When the (100) surface plane of Mg3 Zn2 in Immm, #71 (t_film = 4.4 Å) is calculated with DFT-LDA (remark: doubtful), the density of states within about 0.2 eV of the Fermi energy is 0.426 states/eV per atom.

When the (101) surface of HfPd5In4 in P4/mmm (9.7 Å film) is calculated with HSE06 hybrid DFT, the density of states within about 0.2 eV of the Fermi energy is 0.409 states/eV per atom.